Calculated properties

r2SCAN+rVV10 on rescaled PBEsol geometries predicts that the [$\bar{1}$2$\bar{1}$0] step on the (10$\bar{1}$0) surface of Co [P6$_3$/mmc] (vicinal surface: (40$\bar{4}$1), unreconstructed, step height: one layer, terrace width: 15.8 Å, terrace termination: short d$_{12}$, edge termination: lowest PBEsol energy, min. CN: 8 (Co)) (remark: such dipoles came out smaller than the few measured ones) has a step dipole per period along the edge (positive values lower the work function) of -0.014 D.
PBEsol gives the densely packed B-step with triangular microfacets on the Ti termination of the (111) surface of TiN [Fm$\bar{3}$m] (single-height unreconstructed steps separated by 6.0 Å terraces on (331), edge termination ranked second in stability by PBEsol at the centre of the chemical potential window, lowest coordination number 2 on Ti, 0.33 N atoms missing per period with respect to bulk and terraces) (remark: such dipoles came out smaller than the few measured ones) a step dipole per period along the edge (positive values lower the work function) of 0.483 D.
LDA on rescaled PBEsol geometries gives the close-packed B-type step (triangular microfacet) on the (111) surface of Pt [Fm$\bar{3}$m] (non-reconstructed (331) vicinal slab, 1 ML step height, 5.6 Å terrace width) (remark: such dipoles came out smaller than the few measured ones) a step dipole per period along the edge (positive values lower the work function) of 0.128 D.
LDA on rescaled PBEsol geometries gives the step along [1-10] on the (110) surface of Ir [Fm-3m] (unreconstructed, one layer high, from the vicinal (3 3 -1) surface with terraces 5.8 Å wide) (remark: rough, as it depends on the slab's thickness; such dipoles came out smaller than the few measured ones) a step dipole per period along the edge (positive values lower the work function) of -0.042 D.